Simulation summary

HoMo6S8 in R-3, no. 148 | r2SCAN meta-GGA | reflectance (450 nm) 39 % | reflectance (550 nm) 46 % | reflectance (633 nm) 46 % | reflectance (650 nm) 45 %
Ca3ScGa4 in P4/mmm, no. 123 | r2SCAN meta-GGA (remark: metallic, and in good metals electrons carry most of the heat) | bulk over shear modulus 1.67 | longitudinal sound speed 4.67 km/s | transverse sound speed 2.70 km/s | mean sound speed 2.99 km/s | Debye temperature 315 K | minimum lattice thermal conductivity 0.70 W/(m K)
Ag3IO6 in C2/m, no. 12 | r2SCAN meta-GGA | electrons per atom (filled shells, Ag 4d) 9.6 | band centre from the valence band top (filled shells, Ag 4d) -2.44 eV | electrons per atom (filled shells, I 5p) 1.5 | band centre from the valence band top (filled shells, I 5p) -7.02 eV | electrons per atom (filled shells, O 2p) 4.9 | band centre from the valence band top (filled shells, O 2p) -3.41 eV
Ag6MgS4 in P4_2/nmc, no. 137 | r2SCAN meta-GGA | hole mass (in the ab plane) 0.70 m_e | hole mass (along c) 2.8 m_e
Mg6Ga12Sn in R-3 | r2SCAN meta-GGA | states at the Fermi level 0.37 per eV per atom
Zr6RhIn2 in P-62m | r2SCAN meta-GGA | mean Bader basin volume (Zr) 18.9 Å³ | mean Bader basin volume (Rh) 26.3 Å³ | mean Bader basin volume (In) 29.2 Å³
ScTa2Fe3 in P4/mmm, no. 123 | r2SCAN meta-GGA | colour CIELAB (L*) 77 | colour CIELAB (a*) 0.00 | colour CIELAB (b*) -1 | colour CIELAB (C*) 1
La9In4 in I4/m, no. 87 | r2SCAN meta-GGA (remark: metallic, and in good metals electrons carry most of the heat) | bulk over shear modulus 2.65 | longitudinal sound speed 2.94 km/s | transverse sound speed 1.47 km/s | mean sound speed 1.65 km/s | Debye temperature 152 K | minimum lattice thermal conductivity 0.31 W/(m K)